Task: estimate the r2SCAN result for Zn3SiGe2N6 in C2/m, monoclinic (remark: doubtful: it includes the strain energy of another functional's geometry).
Answer: ΔH_mix relative to ZnSiN2 (R-3m) and ZnGeN2 (R-3m) 11.39 meV/atom